First-principles data

When orthorhombic CoTiTa₂O₈ [Immm] is calculated with r2SCAN+U, the cell volume per atom is 11.2 A^3/atom.